Calculated properties

(2/3 ML H + 1/3 ML Sb)/Ge(111) under an applied strain of −1%; LDA (remark: counted from the hydrogen-terminated face); additional surface stress -0.249 N/m
⅔ H + ⅓ OH on the Si face of 3C-SiC(111) at +2% strain; DFT-PBEsol (remark: counted from the hydrogen-terminated face); additional surface stress 0.0702 N/m